trigonal Au2Ca2PSb (space group P3m1, No. 156) by WC → volume 22.2 Å³/atom
tetragonal PtLaGeN (space group P4/nmm, No. 129) by DFT (r2SCAN) → resistivity from phonons at 300 K (in the basal plane) 59.83 μΩ cm, resistivity from phonons at 300 K (along c) 50.80 μΩ cm, electron-phonon coupling constant λ 0.483, electrons' mean free path at 300 K 4.370 nm